First-principles data

ordered LaSi0.5Ge0.5 in #11 by PET-MAD-S 1.6 (machine-learned potential) -> excess enthalpy over a mechanical mixture of Cmcm LaGe and Cmcm LaSi 11.21 meV atom⁻¹